Simulation summary

With r2SCAN+rVV10, we obtain for C4H8Cl4N3O2P3 (Cc) an energy of formation of -0.57 eV per atom.